{"formula": "Sr4Ni2Pt6Si7Ge", "sg": "I-42m", "xc": "MACE-MPA-0 (machine-learned potential)", "transverse speed of sound in a polycrystal [km/s]": 2.087, "elastic Debye temperature [K]": 264.3}
{"formula": "NiPtAl", "sg": "Pnma", "xc": "r2SCAN", "transverse speed of sound in a polycrystal [km/s]": 2.235, "elastic Debye temperature [K]": 318.5}
{"formula": "Ti4CoAg", "sg": "P4/mmm", "xc": "PBEsol", "transverse speed of sound in a polycrystal [km/s]": 3.084, "elastic Debye temperature [K]": 414.2}
{"formula": "Mg2Pd5Ag2Au3", "sg": "C2/m", "xc": "EAM (force field)", "transverse speed of sound in a polycrystal [km/s]": 1.606, "elastic Debye temperature [K]": 212.6}
{"formula": "TiMo2W3PtAl", "sg": "P1", "xc": "r2SCAN", "transverse speed of sound in a polycrystal [km/s]": 2.848, "elastic Debye temperature [K]": 380.4}
{"formula": "Hg6SeSTe4", "sg": "Cm", "xc": "PET-MAD-S 1.6 (machine-learned potential)", "transverse speed of sound in a polycrystal [km/s]": 1.277, "elastic Debye temperature [K]": 133.8}
{"formula": "La7LuSi8O28", "sg": "P1", "xc": "PBEsol", "transverse speed of sound in a polycrystal [km/s]": 2.472, "elastic Debye temperature [K]": 349.4}
{"formula": "CrNi5", "sg": "P4/mmm", "xc": "PBEsol", "transverse speed of sound in a polycrystal [km/s]": 3.471, "elastic Debye temperature [K]": 528.0}
{"formula": "Hf2VN2", "sg": "C2/m", "xc": "PBEsol", "transverse speed of sound in a polycrystal [km/s]": 3.494, "elastic Debye temperature [K]": 500.2}
{"formula": "CsPb2Cl5", "sg": "Immm", "xc": "PBEsol", "transverse speed of sound in a polycrystal [km/s]": 1.435, "elastic Debye temperature [K]": 153.6}
{"formula": "Sn4Ge6SiC", "sg": "Cm", "xc": "PET-MAD-S 1.6 (machine-learned potential)", "transverse speed of sound in a polycrystal [km/s]": 2.605, "elastic Debye temperature [K]": 298.8}
{"formula": "Ti4Cu2AlPt3", "sg": "Amm2", "xc": "EAM (force field)", "transverse speed of sound in a polycrystal [km/s]": 1.878, "elastic Debye temperature [K]": 254.4}
{"formula": "MgHgZn2Se3S", "sg": "Cm", "xc": "SevenNet-l3i5 (machine-learned potential)", "transverse speed of sound in a polycrystal [km/s]": 1.839, "elastic Debye temperature [K]": 209.6}
{"formula": "Ag4CdHgSi2Se2Te6", "sg": "Cm", "xc": "MACE-MPA-0+D3(BJ) (machine-learned potential)", "transverse speed of sound in a polycrystal [km/s]": 1.290, "elastic Debye temperature [K]": 140.5}
{"formula": "Zr8NbMoGa6", "sg": "I-42m", "xc": "r2SCAN", "transverse speed of sound in a polycrystal [km/s]": 2.630, "elastic Debye temperature [K]": 328.8}
{"formula": "Bi2O2Se", "sg": "C2/c", "experiment": "Bi2O2Se (I4/mmm): transverse speed of sound = 1637 m/s", "xc": "PBEsol", "transverse speed of sound in a polycrystal [km/s]": 1.433, "elastic Debye temperature [K]": 179.1}